Relaxed structures from a DFT study of SiIOCH(CH3)2 adsorbed on Si/Ti-terminated Ti5Si3(0001)

They can include metastable forms and reference structures, such as a clean host or a free molecule. Learned potentials proposed many of the starting structures, and made any amorphous part.

A slab (C3H7IOSi37Ti54, net moment 0.6 μB), relaxed in rev-vdW-DF2 with the first 48 atoms held:
103
Lattice="12.894 0 0 -6.447 11.1665 0 0 0 25" pbc="T T F"
Si 6.447 0.807 6
Si 2.525 1.458 6
Si 10.369 1.458 6
Ti 0 1.858 6
Ti 4.838 2.793 6
Ti 8.056 2.793 6
Si 0 4.529 6
Si 3.922 5.18 6
Si 8.972 5.18 6
Ti 6.447 5.58 6
Ti -1.609 6.515 6
Ti 1.609 6.515 6
Si 6.447 8.251 6
Si -2.525 8.902 6
Si 2.525 8.902 6
Ti 0 9.303 6
Ti -4.838 10.237 6
Ti 4.838 10.237 6
Ti 4.298 0 7.276
Ti 8.596 0 7.276
Ti -2.149 3.722 7.276
Ti 2.149 3.722 7.276
Ti -4.298 7.444 7.276
Ti 4.298 7.444 7.276
Ti 1.609 0.929 8.552
Ti 11.285 0.929 8.552
Ti 6.447 1.864 8.552
Si 3.922 2.264 8.552
Si 8.972 2.264 8.552
Si 0 2.915 8.552
Ti 4.838 4.651 8.552
Ti 8.056 4.651 8.552
Ti 0 5.586 8.552
Si -2.525 5.987 8.552
Si 2.525 5.987 8.552
Si 6.447 6.637 8.552
Ti -1.609 8.373 8.552
Ti 1.609 8.373 8.552
Ti 6.447 9.308 8.552
Si -3.922 9.709 8.552
Si 3.922 9.709 8.552
Si 0 10.36 8.552
Ti 4.298 0 9.829
Ti 8.596 0 9.829
Ti -2.149 3.722 9.829
Ti 2.149 3.722 9.829
Ti -4.298 7.444 9.829
Ti 4.298 7.444 9.829
Ti 4.869 2.809 11.04
Ti 8.024 2.811 11.039
Ti 6.448 5.552 11.043
Si 6.449 0.769 11.139
Si 2.566 1.483 11.114
Si 10.325 1.483 11.123
Ti -0.001 1.83 11.091
Si 0.001 4.508 11.074
Si 3.892 5.197 11.096
Ti -1.579 6.536 11.072
Ti 1.581 6.532 11.078
Si 6.446 8.208 11.113
Si -2.553 8.919 11.086
Si 2.548 8.912 11.078
Ti -0.002 9.263 11.077
Ti -4.866 10.256 11.087
Ti 4.863 10.254 11.088
Si 8.999 5.195 11.151
Ti -2.099 3.745 12.526
Ti 2.113 3.746 12.529
Ti -4.281 7.455 12.537
Ti 4.269 7.459 12.535
Ti -2.144 11.148 12.543
Ti 2.152 11.117 12.533
Ti 1.62 0.931 13.478
Ti 11.29 0.926 13.483
Si 9.003 2.254 13.533
Ti 4.843 4.653 13.503
Ti -0.003 5.57 13.465
Ti -1.638 8.378 13.467
Ti 1.636 8.38 13.47
Ti 6.452 9.301 13.478
Ti 6.478 1.853 13.62
Si 3.914 2.287 13.572
Ti 8.044 4.623 13.62
Si 6.437 6.637 13.598
Si 0.006 2.868 13.715
Si -2.491 6.006 13.661
Si 2.487 6.007 13.681
Si -3.954 9.729 13.698
Si 3.968 9.726 13.709
Si 0.001 10.294 13.658
Si 6.035 3.752 15.434
O 6.356 2.041 15.666
H 5.445 0.288 16.217
I 8.291 4.677 16.478
H 7.904 0.147 16.599
C 5.972 1.105 16.739
H 4.129 2.155 17.206
C 7.251 0.586 17.367
C 5.029 1.779 17.715
H 7.795 1.4 17.87
H 0.567 10.976 18.109
H 5.521 2.619 18.23
H 4.714 1.049 18.476

A slab (C3H7IOSi37Ti54, net moment 1.8 μB), relaxed in rev-vdW-DF2 with the first 48 atoms held:
103
Lattice="12.894 0 0 -6.447 11.1665 0 0 0 25" pbc="T T F"
Si 6.447 0.807 6
Si 2.525 1.458 6
Si 10.369 1.458 6
Ti 0 1.858 6
Ti 4.838 2.793 6
Ti 8.056 2.793 6
Si 0 4.529 6
Si 3.922 5.18 6
Si 8.972 5.18 6
Ti 6.447 5.58 6
Ti -1.609 6.515 6
Ti 1.609 6.515 6
Si 6.447 8.251 6
Si -2.525 8.902 6
Si 2.525 8.902 6
Ti 0 9.303 6
Ti -4.838 10.237 6
Ti 4.838 10.237 6
Ti 4.298 0 7.276
Ti 8.596 0 7.276
Ti -2.149 3.722 7.276
Ti 2.149 3.722 7.276
Ti -4.298 7.444 7.276
Ti 4.298 7.444 7.276
Ti 1.609 0.929 8.552
Ti 11.285 0.929 8.552
Ti 6.447 1.864 8.552
Si 3.922 2.264 8.552
Si 8.972 2.264 8.552
Si 0 2.915 8.552
Ti 4.838 4.651 8.552
Ti 8.056 4.651 8.552
Ti 0 5.586 8.552
Si -2.525 5.987 8.552
Si 2.525 5.987 8.552
Si 6.447 6.637 8.552
Ti -1.609 8.373 8.552
Ti 1.609 8.373 8.552
Ti 6.447 9.308 8.552
Si -3.922 9.709 8.552
Si 3.922 9.709 8.552
Si 0 10.36 8.552
Ti 4.298 0 9.829
Ti 8.596 0 9.829
Ti -2.149 3.722 9.829
Ti 2.149 3.722 9.829
Ti -4.298 7.444 9.829
Ti 4.298 7.444 9.829
Ti -1.586 6.527 11.04
Ti 1.576 6.536 11.045
Ti 0.002 9.267 11.041
Si 6.446 0.759 11.114
Si 2.546 1.468 11.076
Si 10.342 1.474 11.083
Ti -0.001 1.821 11.072
Ti 4.863 2.809 11.09
Ti 8.027 2.808 11.088
Si 0.001 4.497 11.147
Si 3.878 5.206 11.121
Si 9.008 5.202 11.114
Ti 6.446 5.551 11.089
Si 6.45 8.227 11.075
Si -2.555 8.919 11.095
Ti -4.865 10.254 11.077
Ti 4.873 10.259 11.071
Si 2.559 8.92 11.154
Ti 4.266 0.018 12.53
Ti 8.615 0.013 12.541
Ti 2.155 3.671 12.526
Ti 10.745 3.7 12.536
Ti 4.347 7.462 12.532
Ti 8.566 7.463 12.534
Ti 1.625 0.938 13.466
Ti 11.269 0.953 13.464
Ti 6.452 1.853 13.477
Ti 4.843 4.649 13.482
Ti 8.066 4.651 13.479
Si 2.547 5.969 13.536
Ti -1.589 8.361 13.492
Ti 6.461 9.286 13.465
Ti 0.012 5.605 13.612
Si -2.532 5.995 13.592
Si 3.982 9.743 13.643
Si -0.016 10.353 13.577
Si 3.967 2.282 13.712
Si 8.938 2.285 13.703
Si 0.002 2.875 13.66
Si 6.456 6.589 13.714
Ti 1.655 8.363 13.665
Si -3.951 9.729 13.678
Si -0.258 7.777 15.447
O 1.386 8.321 15.713
H 4.035 8.332 16.299
H 2.717 10.601 16.322
I 0.072 5.351 16.471
H 3.238 6.884 16.973
C 2.013 8.668 17
H 1.079 10.625 17.033
C 3.356 7.971 17.086
C 2.082 10.179 17.116
H 1.335 8.26 17.769
H 3.816 8.175 18.065
H 2.507 10.459 18.092

A slab (C3H7IOSi37Ti54, net moment 0.6 μB), relaxed in rev-vdW-DF2 with the first 48 atoms held:
103
Lattice="12.894 0 0 -6.447 11.1665 0 0 0 25" pbc="T T F"
Si 6.447 0.807 6
Si 2.525 1.458 6
Si 10.369 1.458 6
Ti 0 1.858 6
Ti 4.838 2.793 6
Ti 8.056 2.793 6
Si 0 4.529 6
Si 3.922 5.18 6
Si 8.972 5.18 6
Ti 6.447 5.58 6
Ti -1.609 6.515 6
Ti 1.609 6.515 6
Si 6.447 8.251 6
Si -2.525 8.902 6
Si 2.525 8.902 6
Ti 0 9.303 6
Ti -4.838 10.237 6
Ti 4.838 10.237 6
Ti 4.298 0 7.276
Ti 8.596 0 7.276
Ti -2.149 3.722 7.276
Ti 2.149 3.722 7.276
Ti -4.298 7.444 7.276
Ti 4.298 7.444 7.276
Ti 1.609 0.929 8.552
Ti 11.285 0.929 8.552
Ti 6.447 1.864 8.552
Si 3.922 2.264 8.552
Si 8.972 2.264 8.552
Si 0 2.915 8.552
Ti 4.838 4.651 8.552
Ti 8.056 4.651 8.552
Ti 0 5.586 8.552
Si -2.525 5.987 8.552
Si 2.525 5.987 8.552
Si 6.447 6.637 8.552
Ti -1.609 8.373 8.552
Ti 1.609 8.373 8.552
Ti 6.447 9.308 8.552
Si -3.922 9.709 8.552
Si 3.922 9.709 8.552
Si 0 10.36 8.552
Ti 4.298 0 9.829
Ti 8.596 0 9.829
Ti -2.149 3.722 9.829
Ti 2.149 3.722 9.829
Ti -4.298 7.444 9.829
Ti 4.298 7.444 9.829
Ti 4.87 2.809 11.041
Ti 8.022 2.811 11.045
Ti 6.448 5.555 11.04
Si 2.565 1.482 11.113
Si 10.324 1.483 11.121
Ti -0.001 1.828 11.09
Si 0.002 4.505 11.076
Si 3.892 5.197 11.094
Si 8.999 5.195 11.147
Ti -1.578 6.534 11.072
Ti 1.581 6.531 11.077
Si 6.446 8.208 11.114
Si -2.553 8.917 11.083
Si 2.547 8.911 11.075
Ti -0.002 9.261 11.07
Ti -4.865 10.255 11.088
Ti 4.863 10.253 11.089
Si 6.449 0.767 11.154
Ti -2.102 3.742 12.526
Ti 2.117 3.741 12.529
Ti -4.279 7.456 12.537
Ti 4.267 7.461 12.534
Ti -2.152 11.144 12.541
Ti 2.158 11.115 12.532
Ti 1.62 0.93 13.476
Ti 11.288 0.926 13.482
Si 8.998 2.253 13.537
Ti 4.857 4.641 13.492
Ti 0 5.568 13.466
Ti -1.638 8.375 13.464
Ti 1.635 8.373 13.465
Ti 6.452 9.3 13.479
Si 3.919 2.282 13.576
Ti 8.046 4.63 13.613
Si 6.436 6.639 13.593
Si 0 10.291 13.641
Ti 6.478 1.828 13.665
Si 0.007 2.868 13.712
Si -2.489 6.005 13.661
Si 2.492 6.001 13.678
Si -3.957 9.727 13.703
Si 3.968 9.725 13.714
Si 6.03 3.78 15.447
O 6.375 2.082 15.713
H 1.138 10.893 16.309
H -1.481 11.007 16.288
I 8.299 4.696 16.473
H 8.487 1.105 16.997
H 4.171 1.273 16.995
C 6.338 1.359 16.996
C 7.579 0.495 17.097
C 5.031 0.594 17.088
H 6.371 2.146 17.769
H 4.967 0.081 18.059
H 1.152 11.158 18.075

A slab (C3H7IOSi37Ti54, net moment 0.5 μB), relaxed in rev-vdW-DF2 with the first 48 atoms held:
103
Lattice="12.894 0 0 -6.447 11.1665 0 0 0 25" pbc="T T F"
Si 6.447 0.807 6
Si 2.525 1.458 6
Si 10.369 1.458 6
Ti 0 1.858 6
Ti 4.838 2.793 6
Ti 8.056 2.793 6
Si 0 4.529 6
Si 3.922 5.18 6
Si 8.972 5.18 6
Ti 6.447 5.58 6
Ti -1.609 6.515 6
Ti 1.609 6.515 6
Si 6.447 8.251 6
Si -2.525 8.902 6
Si 2.525 8.902 6
Ti 0 9.303 6
Ti -4.838 10.237 6
Ti 4.838 10.237 6
Ti 4.298 0 7.276
Ti 8.596 0 7.276
Ti -2.149 3.722 7.276
Ti 2.149 3.722 7.276
Ti -4.298 7.444 7.276
Ti 4.298 7.444 7.276
Ti 1.609 0.929 8.552
Ti 11.285 0.929 8.552
Ti 6.447 1.864 8.552
Si 3.922 2.264 8.552
Si 8.972 2.264 8.552
Si 0 2.915 8.552
Ti 4.838 4.651 8.552
Ti 8.056 4.651 8.552
Ti 0 5.586 8.552
Si -2.525 5.987 8.552
Si 2.525 5.987 8.552
Si 6.447 6.637 8.552
Ti -1.609 8.373 8.552
Ti 1.609 8.373 8.552
Ti 6.447 9.308 8.552
Si -3.922 9.709 8.552
Si 3.922 9.709 8.552
Si 0 10.36 8.552
Ti 4.298 0 9.829
Ti 8.596 0 9.829
Ti -2.149 3.722 9.829
Ti 2.149 3.722 9.829
Ti -4.298 7.444 9.829
Ti 4.298 7.444 9.829
Ti 4.861 2.809 11.043
Ti 8.027 2.812 11.039
Ti 6.447 5.543 11.04
Si 6.447 0.774 11.096
Si 2.563 1.478 11.114
Si 10.326 1.48 11.115
Ti -0.002 1.825 11.088
Si -0.001 4.497 11.085
Si 9.003 5.2 11.138
Ti -1.575 6.534 11.077
Ti 1.575 6.532 11.07
Si 6.447 8.2 11.123
Si -2.546 8.918 11.078
Si 2.542 8.914 11.074
Ti -0.001 9.271 11.079
Ti -4.865 10.251 11.086
Ti 4.862 10.251 11.09
Si 3.894 5.197 11.151
Ti -2.134 3.736 12.543
Ti 2.13 3.731 12.537
Ti -4.258 7.47 12.532
Ti 4.253 7.478 12.526
Ti -2.145 11.135 12.535
Ti 2.146 11.124 12.529
Ti 1.612 0.936 13.478
Ti 11.277 0.938 13.479
Ti 6.444 1.871 13.505
Ti 0.01 5.559 13.467
Si 6.439 6.67 13.532
Ti -1.628 8.393 13.469
Ti 1.625 8.38 13.465
Ti 6.447 9.315 13.483
Si 8.957 2.247 13.572
Si 3.926 2.256 13.598
Ti 4.864 4.655 13.62
Ti 8.049 4.684 13.62
Si -0.001 2.877 13.699
Si -2.469 6.02 13.659
Si 2.49 6.006 13.659
Si -3.959 9.739 13.706
Si 3.959 9.739 13.715
Si 0.001 10.317 13.684
Si 6.628 3.352 15.439
O 7.942 4.493 15.664
H 9.896 4.623 16.268
I 4.691 4.844 16.476
H 8.766 6.833 16.509
C 8.909 4.69 16.758
H 8.911 2.595 17.329
C 8.693 6.085 17.312
C 8.772 3.586 17.787
H 7.701 6.167 17.781
H -3.433 6.311 18.068
H 7.785 3.616 18.274
H 9.54 3.717 18.563
